* Ga4Al3P2As5 (space group Imm2): DFT (r2SCAN) atomic volume 22.1 Å^3/atom
* intermetallic W2AlPt (space group Pmmm): MACE-MPA-0 (machine-learned potential) atomic volume 15.4 Å^3/atom
* TiGaH6 (titanium gallium hydride) (space group R-3m): hybrid DFT (HSE06) atomic volume 6.4 Å^3/atom
* HfWO5 (hafnium tungsten oxide) (space group C2/m), +0.5% uniaxial strain along [001]: PET-OMAD-S (machine-learned potential) atomic volume 14.0 Å^3/atom
* 1T-VSe2, at 0.5 GPa: optB88-vdW atomic volume 21.0 Å^3/atom
* SrTlO6I (space group P312), -2% uniaxial strain along [1-100]: PET-OMAD-S+D3(BJ) (machine-learned potential) atomic volume 15.1 Å^3/atom
* Sn4SiC3 (space group R3m): PET-MAD-S 1.6 (machine-learned potential) atomic volume 18.5 Å^3/atom
* intermetallic RhCuPt3 (space group I4mm): DFT (r2SCAN) atomic volume 14.5 Å^3/atom
* Pt2Co3 (space group P-3m1): DFT (PBEsol) atomic volume 14.3 Å^3/atom
* RbCuInF6 (rubidium copper indium fluoride) (space group P312): DFT (r2SCAN) atomic volume 17.6 Å^3/atom
* Pb3CdSnS5 (lead cadmium tin sulfide) (space group R3m): hybrid DFT (HSE06) atomic volume 24.8 Å^3/atom
* MnNi5Ga4 (space group P4/mmm): BEEF-vdW atomic volume 12.6 Å^3/atom